triclinic CaSi₂O₅ (P-1), temperature: 300 K / r2SCAN / phonon frequency below which 50% of the heat is carried 92 cm⁻¹ / phonon frequency below which 90% of the heat is carried 290 cm⁻¹
CrB-type ScSi (Cmcm) / r2SCAN / bulk resistivity at room temperature 18 μΩ·cm [measured: resistivity 30 μΩ cm (293 K)]